Formula & Space group & System & Theory & Result \\
\hline
Fe2CeSi2 (001) surface & I4/mmm, No. 139 & - & DFT (r2SCAN) & surface energy 1.9 J/m² \\
BiSb7Te12 & C2/m, No. 12 & - & r²SCAN+D4 & bulk modulus 28 GPa \\
orthorhombic inverse perovskite Sr3SiO (001) surface & - & - & r²SCAN+rVV10 & surface energy 0.8 J/m² \\
Sc7Cr8RhTe8O48 & P-1 & - & r²SCAN+U & largest atomic moment 2.41 μB; magnetisation 0.00 T; lead of parallel spins over the best other order -7 meV per magnetic atom \\
AlCaSiO4F & C2/c, No. 15 & - & DFT (r2SCAN) & bulk modulus 140 GPa \\
IrK4O5 & I4, No. 79 & - & DFT (r2SCAN) & largest atomic moment 1.02 μB; magnetisation 0.00 T; lead of parallel spins over the best other order -9 meV per magnetic atom \\
Ca4Bi2O9 & P-3c1 & - & DFT (r2SCAN) & density 5.53 g/cm³; energy above competing phases 7 meV/atom; cohesive energy 4.82 eV/atom \\
B27 hafnium monoboride & - & - & DFT (r2SCAN) & surface energy of the lowest termination of the easiest face at the B-rich limit 2.03 J/m²; work function of the lowest termination of the easiest face at the B-rich limit 3.78 eV \\
Ta2Ge & Pnma, No. 62 & interstitial B (B_{i}) & DFT (r2SCAN) & binding energy of one added B atom -1.43 eV; volume that one added B atom takes up 8.8 Å³; change of the cell's net moment with one B atom added 0.00 μB \\
V47MgN24 & Cm, No. 8 & - & DFT (PBEsol) & energy of formation -1.1 eV per atom \\
CuHf2Ge4 (170) surface & Cmcm, No. 63 & - & DFT (r2SCAN) & work function 4.4 eV \\
Cd5Te4Se & P3m1, No. 156 & - & DD-r²SCANH with spin-orbit coupling & excess of the least direct gap over the band gap by DD-r2SCANH 0.00 eV \\